Simulation summary

Q: What does r2SCAN give for Co2TaAl (P4/mmm, No. 123)?
A: The plasma frequency is 4.06 eV, the rms Fermi velocity is 4.95 ×10⁵ m/s, the resistivity times mean free path is 16.4 ×10⁻¹⁶ Ω m², the lowest plasma frequency is 3.89 eV, the highest plasma frequency is 4.14 eV and the resistivity times mean free path along best axis is 14.9 ×10⁻¹⁶ Ω m².

Q: What does r2SCAN give for ThIr2Si2 (P4/nmm, No. 129)?
A: The plasma frequency is 3.56 eV, the rms Fermi velocity is 3.96 ×10⁵ m/s, the resistivity times mean free path is 16.9 ×10⁻¹⁶ Ω m², the lowest plasma frequency is 1.78 eV, the highest plasma frequency is 4.18 eV and the resistivity times mean free path along best axis is 12.8 ×10⁻¹⁶ Ω m².